Calculated properties

When Mg2HgSSe2 (P3m1) is calculated with SevenNet-0 (machine-learned potential), the ΔHf is -0.91 eV atom⁻¹.